DFT results

When LaCuAuSn2 [P4/nmm] is calculated with r2SCAN, the number of 5d electrons per gold atom in filled states is 9.6, the occupied Au 5d band center relative to the Fermi level is -4.95 eV, the number of 5s electrons per tin atom in filled states is 1.5, the occupied Sn 5s band center relative to the Fermi level is -7.68 eV, the number of 5p electrons per tin atom in filled states is 3.0 and the occupied Sn 5p band center relative to the Fermi level is -3.07 eV. When KPb₂Br₅ [P2₁/c] is calculated with r²SCAN+rVV10, the number of 3p electrons per potassium atom in filled states is 6.0, the DOS-weighted average of E − E_VBM over occupied K 3p states is -12.40 eV, the number of 6s electrons per lead atom in filled states is 2.0, the DOS-weighted average of E − E_VBM over occupied Pb 6s states is -6.44 eV, the number of 6p electrons per lead atom in filled states is 1.4 and the number of 4p electrons per bromine atom in filled states is 5.5. We ran r2SCAN on Ba2YInO5 [Cmc21] and found that its number of 5p electrons per indium atom in filled states is 0.8, its DOS-weighted average of E − E_VBM over occupied In 5p states is -2.51 eV, its number of 2p electrons per oxygen atom in filled states is 5.1 and its DOS-weighted average of E − E_VBM over occupied O 2p states is -1.23 eV. When CrFeNi3 [C2/m] is calculated with r2SCAN, the number of 3d electrons per chromium atom in filled states is 5.1, the occupied Cr 3d band center relative to the Fermi level is -2.00 eV, the number of 3d electrons per iron atom in filled states is 6.6, the occupied Fe 3d band center relative to the Fermi level is -3.27 eV, the number of 3d electrons per nickel atom in filled states is 8.8 and the occupied Ni 3d band center relative to the Fermi level is -2.20 eV.